Computed values

At the r2SCAN level, an O atom (bonded to 1 In, 1 Ga and 1 Zn; 3.32 Å from the defect) at an O vacancy (charge +2; the missing O was bonded to 1 In, 1 Ga and 1 Zn; nearest metals In at 2.2 Å, Zn at 2.7 Å, Ga at 2.8 Å, Zn at 3.0 Å and Zn at 3.2 Å) in amorphous InGaZnO4 of low density (5.24 g/cm³) (remark: such values missed their lab check; a learned potential made the glass) shows a C_Q(¹⁷O) of 4.64 MHz and a η (EFG) of 0.54.